1. a-In-Zn-O (cation ratio In:Zn = 2:1), O atom (neighbours Zn at 2.02 Å (which has 3 O), In at 2.16 Å (5 O), In at 2.20 Å (6 O), In at 2.24 Å (6 O); 3.2 Å from the defect) at interstitial H (charge -1; as H on metal; nearest metals Zn at 1.6 Å, Zn at 1.7 Å, In at 2.9 Å, In at 3.3 Å and Zn at 3.6 Å): HSE06 ΔSCF on r²SCAN geometries (remark: not checked against measurements; a learned potential made the glass; usually not the lowest form at this charge; includes a lasting rearrangement of the glass; without the cell's charged background, about 0.2 eV higher per unit of positive charge) O 1s BE shift vs. mean O BE of the defect-free film 0.26 eV
2. hydroxylated α-cristobalite SiO2(101) (single silanols, 4.9 OH/nm²), band of the Si-O stretch of OH bonded to Si (mixed with the motion of the slab's own bonds; the higher in wavenumber of 2 such; 2 modes per cell) at the reacting site after the step O-Hf(C5H5)(OH)2* + H2O → O-Hf(OH)3* + CpH (earlier: HfCp(NMe2)3 binds at O-H and loses NMe2 as HNMe2, then H2O replaces the grafted group's NMe2 with OH, releasing HNMe2 (twice)), 1.6 nm² cell: r²SCAN+rVV10 (remark: such values missed their lab check in r2SCAN+rVV10; the product may have lower forms) harmonic wavenumber of the lowest mode in the band 959 cm⁻¹, upper end of the band's harmonic frequency range 977 cm⁻¹, harmonic IR band position for out-of-plane polarization 960 cm⁻¹, harmonic wavenumber for an electric field parallel to the surface 971 cm⁻¹
3. a-In-Ga-O (cation ratio In:Ga = 1:2), O atom (bonded to 1 In and 2 Ga at 1.82 to 2.12 Å) (the higher in coupling of 2 such), defect-free, quenched sample 6: r2SCAN (remark: such values missed their lab check; a learned potential made the glass) oxygen-17 quadrupolar coupling C_Q 5.19 MHz, electric-field-gradient (EFG) asymmetry η 0.28
4. amorphous InGaZnO_x (In/Ga/Zn molar ratio 5/1/3), O atom (bonded to 2 In, 1 Ga and 1 Zn; 3.68 Å from the defect) at an O vacancy with one H 2.5 Å away (charge -1; as H on metal; the missing O was bonded to 3 In and 1 Zn; the metals nearest to the vacant site are In at 1.6 Å, In at 1.8 Å, Zn at 2.7 Å, In at 2.7 Å and In at 3.3 Å): r2SCAN (remark: not checked against measurements; a learned potential made the glass; metals trap two of the electrons, and in HSE06 such forms are almost never as stable as charge +1; without the cell's charged background, about 0.2 eV higher per unit of positive charge; with the core hole its sign may differ) initial-state ΔBE(O 1s) vs. the O mean in the defect-free film 0.23 eV, O 1s BE shift (initial state only, same atom, defective minus pristine) -0.17 eV
5. substitutional Sn on Si sites at the (113) twin boundary in C54 TiSi2, 2.79 solute atoms per nm², with a the shortest axis and c the longest: LAK + Landauer transport (remark: the same calculation in r2SCAN missed its lab check on pure metals' clean boundaries; may not be converged) solute-induced increase in specific grain boundary resistance 0.22 fΩ m², RA 1.88 fΩ m², electron reflection coefficient R (mean) 53.2 %, area-normalized Landauer conductance 0.2829 ×10¹⁵ S/m²
6. product complex of the gas-phase protolysis NiCp(NO) + HCl → NiCl(NO) + CpH, singlet: PW6B95-D3(BJ)//ωB97X-D3(BJ) (remark: not checked against measurements; spin-contaminated) enthalpy relative to the separated reactants at 298 K 0.1 kJ mol⁻¹
7. heavily arsenic-doped AlN (P63mc, 2.78% of the nitrogen replaced, 1.3×10²¹ dopant atoms/cm³), periodic array of neutral dopants, at the undoped r2SCAN lattice, no spin-orbit coupling: r2SCAN (remark: not checked against measurements; the valence band edge is ill-defined) calculated centre of gravity of the impurity band in the band gap above the top of the valence band 0.80 eV, calculated onset of the in-gap impurity band (VBM set to zero) 0.47 eV, calculated E_max(in-gap impurity band) − E_v 1.08 eV, occupancy of the in-gap impurity band 100 %, proportion of the impurity-induced gap states residing on arsenic 37 %, fraction of the in-gap impurity band localized on the nearest neighbors of As 14 %
8. indium(III) nitride, B on the In site (B_In), charge +1, 1 unpaired electron, B relaxed off the site, no free-carrier scattering, 1e20 defects/cm³, averaged over directions: r²SCAN + T-matrix and Boltzmann transport (remark: this method missed its lab check on dopants that give free carriers; the defect's scattering is probably a little low; leaves out scattering by the defect's spin or reorientation) 300 K lattice thermal conductivity with phonon MFPs boundary-limited to 20 nm 8.53 W m-1 K-1, 300 K lattice thermal conductivity with phonon MFPs boundary-limited to 100 nm 16.3 W m-1 K-1, 300 K lattice thermal conductivity with phonon MFPs boundary-limited to 1000 nm 28.3 W m-1 K-1